DFT-r2SCAN gives tetragonal YScAg in #107 a bare conduction-electron plasma energy Ep of 3.43 eV, a smallest principal value of unscreened ħω_p of 2.13 eV, a lowest plasmon energy of 11.78 eV, an αs (opaque sample) of 45 %, a daylight transmission at 10 nm thickness of 27 % and a spectral width of the indefinite-permittivity range of 0.00 eV.

DFT-r2SCAN gives Li2Au4AlSn in R-3m a per-atom electron population of the occupied Sn(5p) states of 3.1 and an occupied Sn 5p band center relative to the Fermi level of -3.63 eV.

DFT-r2SCAN predicts that Y6Ni20P13 in P-6 has a Drude plasma frequency of 2.01 eV, a Fermi velocity vF (rms) of 1.95 ×10⁵ m/s, a resistivity–mean free path product (ρλ) of 26.4 ×10⁻¹⁶ Ω m², a minimum unscreened plasma frequency of 1.46 eV, a plasma frequency along the direction where it is highest of 2.80 eV and an electrical resistivity times electron mean free path (ρ·λ) for transport along the best axis of 14.9 ×10⁻¹⁶ Ω m².

DFT-r2SCAN gives tetragonal LaAuIn₂ in #139 a reflectivity for light of wavelength 450 nm of 57 %, a reflectivity for light of wavelength 550 nm of 69 %, a reflectivity for light of wavelength 633 nm of 73 % and a reflectivity for light of wavelength 650 nm of 74 %.

DFT-r2SCAN predicts that Y2Pt3Al4Si in P-4m2 has an electric field gradient (EFG) Vzz at yttrium nuclei of 5.40 ×10²¹ V/m², a quadrupole asymmetry parameter for yttrium of 0.39, an electric field gradient (EFG) Vzz at silicon nuclei of -4.20 ×10²¹ V/m² and a quadrupole asymmetry parameter for silicon of 0.00.

r2SCAN+rVV10 predicts that monoclinic Ba₃AuI₂ in #12 has an avg. Bader charge (Ba) of 1.24 e, an avg. Bader charge (Au) of -1.90 e and an avg. Bader charge (I) of -0.91 e.

r2SCAN+U predicts that tetragonal Sr₂CrZrO₆ in #87 has an electric field gradient (EFG) Vzz at strontium nuclei of -1.94 ×10²¹ V/m², a quadrupole asymmetry parameter for strontium of 0.00, a size of the Sr NMR quadrupolar coupling CQ of 14.3 MHz, a highest pure quadrupole resonance frequency of strontium of 2.39 MHz, an electric field gradient (EFG) Vzz at chromium nuclei of -8.46 ×10²¹ V/m² and a quadrupole asymmetry parameter for chromium of 0.00.

DFT-HSE06 gives monoclinic RbAc(HF₂)₂F₂ in #15 a computed band gap of 8.90 eV.

DFT-r2SCAN predicts that BaPd3P2 in C2/m has a bare conduction-electron plasma energy Ep of 2.99 eV, a smallest principal value of unscreened ħω_p of 2.25 eV, a lowest plasmon energy of 12.94 eV, a −ε1/ε2 at 633 nm of 0.24, an αs (opaque sample) of 45 % and a daylight transmission at 10 nm thickness of 42 %.

DFT-r2SCAN predicts that HfTaMn2Ir2Al2 in P-4m2 has an absolute value of the spin moment μS at the Mn site (SOC included) of 3.46 μ_B.

DFT-r2SCAN gives tetragonal MgTi₄Ir₅ in #123 a bare conduction-electron plasma energy Ep of 3.93 eV, a smallest principal value of unscreened ħω_p of 3.48 eV, a lowest plasmon energy of 13.94 eV, an αs (opaque sample) of 42 %, a daylight transmission at 10 nm thickness of 16 % and a spectral width of the indefinite-permittivity range of 0.00 eV.

r2SCAN shifted to the HSE06 gap predicts that monoclinic LiGdO₂ in #14 has a static index of refraction (electronic only) of 1.87, an optical dielectric constant of 3.48, a n(589 nm) of 1.90, a double refraction at long wavelengths of 0.027, a refractive-index anisotropy at 589 nm of 0.030 and a V-number of 40.

DFT-r2SCAN gives monoclinic Na₄CuPt₃O₈ in #12 a first-neighbor distance r(Cu–O) of 1.98 Å, a first-neighbor distance r(Pt–O) of 2.03 Å and a first-neighbor distance r(Na–O) of 2.22 Å.

r2SCAN+rVV10 predicts that tetragonal BaMgAgBi₂ in #119 has an average imaginary part of the interband relative permittivity (800–2500 nm) of 12.

DFT-r2SCAN predicts that tetragonal Pd₉GaSb₂ in #123 has a first-neighbor distance r(Pd–Ga) of 2.75 Å, a nearest-neighbour spacing d(Pd–Pd) of 2.75 Å and a first-neighbor distance r(Pd–Sb) of 2.79 Å.

DFT-r2SCAN gives tetragonal Pt₂AuIn in #139 a per-atom electron population of the occupied In(5p) states of 2.2 and an occupied In 5p band center relative to the Fermi level of -4.52 eV.